Computed values

| Compound | Space group | Method | E_form [eV/atom] |
|---|---|---|---|
| K2TiI6O18 | No. 148 | DFT (r2SCAN) | -0.90 |